Task: estimate the optB88-vdW result for BiS (bismuth monosulfide) (P-3m1, #164) (remark: doubtful: it includes the strain energy of another functional's geometry).
Answer: ΔHf -0.41 eV/atom

Task: estimate the GAM result for Co₃NbSi₂ (P4/mmm, #123) (remark: doubtful: it includes the strain energy of another functional's geometry).
Answer: ΔHf -0.74 eV/atom

Q: What does rMS-RPBEl give for AlIn₂MnSr (P4/mmm, #123) (remark: not the ground state; doubtful)?
A: The ΔHf is -0.05 eV/atom.

Q: What does HSE06 give for BaRb₂Se₄Sn₂ (C2/m, #12)?
A: The ΔHf is -1.15 eV/atom.